Sc3MnAl3Si2 [P-62m] by r²SCAN => elastic constant (C11) 191 GPa, elastic constant (C12) 39.2 GPa, elastic constant (C13) 71.1 GPa, elastic constant (C33) 175 GPa, elastic constant (C44) 98.0 GPa
Sc4CuGaO [Cmcm] by r²SCAN => resistivity times mean free path along worst axis 546 ×10⁻¹⁶ Ω m²
HfZr2FeCu2Al3 [Amm2] by r²SCAN => energy of formation -0.40 eV per atom
Ca2Pd3Au4 [Fmmm] by r²SCAN => mean Bader basin volume (Ca) 12.9 Å³, mean Bader basin volume (Pd) 18.2 Å³, mean Bader basin volume (Au) 22.4 Å³